With HSE06 hybrid DFT, we obtain for Cu5Ag (Cmmm) a density of states within about 0.4 eV of the Fermi level of 0.236 states/eV per atom. With EAM (force field), we obtain for Ni5PtCoFe5 (Cm) an elastic Debye temperature of 336.5 K. Calculations on a neutral F vacancy in MnF2 (Pbcn) (24-atom cell, F-rich) with DFT (PBEsol) yield a formation energy of 5.3 eV. With vdW-DF3-opt2, we obtain for Nb6CN2 (P-31m) (remark: doubtful: it includes the strain energy of another functional's geometry) a formation energy of -0.9 eV per atom.